Computed values

At the r2SCAN level, Ag2AuZn6 (C2/c) shows a mean Bader charge (Ag) of -0.31 e, a mean Bader charge (Au) of -0.86 e and a mean Bader charge (Zn) of 0.25 e.